Calculated properties

| Formula | Space group | Functional | Magnetic moment per atom [μB/atom] |
|---|---|---|---|
| K2MgSe2 | Ibam, no. 72 | r²SCAN+rVV10 | 0.00 |
| TiSnO3 | R3m, no. 160 | r²SCAN+rVV10 | 0.00 |
| Ba3Al4Si | P63mc, no. 186 | r²SCAN | 0.00 |
| Ba(SeH)2 | P212121 | r²SCAN+rVV10 | 0.00 |